Compound & Space group & Method & Shear modulus of elasticity [GPa] & Young's modulus (Y) [GPa] \\
\hline
BaTa4O6 & P4/mmm & r²SCAN & 136 & 338 \\
Cs2SrTa2O7 & I4/mmm & r²SCAN & 48 & 117 \\
L21 DyAg2In & - & GGA-PBEsol & 29 & 80 \\
HfZr2Mn8Al & Cm & r²SCAN & 70 & 161 \\
La5Mo2O12 & C2/m & r2SCAN+rVV10 & 59 & 156 \\
MnP-type tungsten phosphide & Pnma & r²SCAN & 130 & 327 \\
Ru11ReO48 & P1 & r2SCAN+rVV10 & 11 & 28 \\
normal spinel manganese gallate & - & r2SCAN+rVV10 & 68 & 182 \\
Sc2MgGe2 & P4/mbm & r²SCAN & 68 & 161 \\
Rb12O5F2 & C2/m & r²SCAN & 7 & 19 \\
Pd23CuSb12Te12 & R3 & r²SCAN & 27 & 75 \\
RbCuO & I4/mmm & r²SCAN & 12 & 33 \\
TaRuP & Pnma & r2SCAN+rVV10 & 131 & 342 \\
Ba3Y4O9 & R-3 & r2SCAN+rVV10 & 52 & 135 \\
Y2Mo3Si4 & P21/c & DFT-LDA & 110 & 272 \\
Hf8C4N3 & C2/m & r²SCAN & 171 & 414 \\